{"compound": "Te5Se", "space_group": "P2", "system": "(100) surface, 17.4 Å film", "method": "rSCAN", "remark": "doubtful: it includes the strain energy of another functional's geometry", "γ_surf [J m-2]": 0.42}